Calculated properties

| Crystal | Space group | System | Method | Remark | Substitution energy [eV] |
|---|---|---|---|---|---|
| AgInSe2 | R-3m, rhombohedral | Pb substituting for Ag, 1 in 7 | r2SCAN+SOC | doubtful: it includes the strain energy of another functional's geometry | -0.62 |
| ordered Sn0.25Ge0.75 | I-42d, tetragonal | Sb substituting for Sn, 1 in 8 | DFT-PBEsol | - | 0.52 |
| ordered GeS0.25Se0.75 | P21, monoclinic | Cl substituting for S, 1 in 4 | MACE-MPA-0 (machine-learned potential) | doubtful: it includes the strain energy of another functional's geometry | -0.15 |
| Ir8In | I4/mmm, tetragonal | Ni substituting for Ir (next to 2 In and 10 Ir), 1 in 24 | MACE-MPA-0 (machine-learned potential) | - | -0.13 |